DFT results

crystal  system  functional  remark  result
the reaction Ru(C6H6)(chd)* → Ru(chd)* + C6H6* on Ru(0001) precovered with 7.5 NH per nm²  1.59 nm² cell, chd: 1,3-cyclohexadiene  rev-vdW-DF2  this method missed its lab check on clean surfaces' barriers; the path may rise further; only an estimate, as no saddle converged  forward barrier Ea,fwd, referenced to the adsorbed reactant 1.48 eV; TS energy vs. gas-phase reactant 0.64 eV
CO* adlayer on Sc–Si-terminated ScSi(010) (axis lengths c < a < b)  1.16 nm² surface supercell  optB88-vdW//rev-vdW-DF2  not checked against measurements  integral adsorption energy per adsorbate at 0.9 nm⁻² (negative if bound) -1.69 eV; integral adsorption energy per adsorbate at 3.4 nm⁻² (negative if bound) -1.71 eV; integral adsorption energy per adsorbate at 4.3 nm⁻² (negative if bound) -1.55 eV; integral adsorption energy per adsorbate at 5.2 nm⁻² (negative if bound) -1.46 eV; integral adsorption energy per adsorbate at 6.9 nm⁻² (negative if bound) -1.33 eV; integral adsorption energy per adsorbate at 8.6 nm⁻² (negative if bound) -1.20 eV